Computed values

the reaction Rh(C2H4)2(Cp)* → Rh(C2H4)(Cp)* + C2H4* on Rh(211) precovered with 7.9 NH per nm², 1.78 nm² cell
functional: rev-vdW-DF2
remark: the layer rearranges into a higher form than its reference, and a lower one may exist
Rh-C distance in the transition state (breaking bond): 2.36 Å
magnitude of the transition state's imaginary frequency (rigid slab): 105 cm-1
net Bader charge on the adsorbate in the transition state: -0.42 e
zero-point correction to the forward barrier: -0.11 eV

reaction Rh(CH2CHCH2)* → Rh* + CH2CHCH2* on Al/Rh-terminated RhAl(110) precovered with 3.0 I per nm², cell cross-section 1.01 nm^2
functional: rev-vdW-DF2
remark: DFT didn't follow the whole path
Rh-C distance in the transition state (breaking bond): 2.59 Å
magnitude of the transition state's imaginary frequency (rigid slab): 148 cm-1
net Bader charge on the adsorbate in the transition state: -1.14 e
zero-point correction to the forward barrier: -0.08 eV